DFT results

## a-(Ta2O5)0.573(SiO2)0.387(Al2O3)0.04
r2SCAN with HSE06's shift results
remark: a learned potential made the glass
computed Tauc gap: 4.85 eV
refractive index at 633 nm: 1.895

## a-Ge32Te68 (at.%)
r2SCAN results
remark: a learned potential made the glass
static dielectric constant: 28.5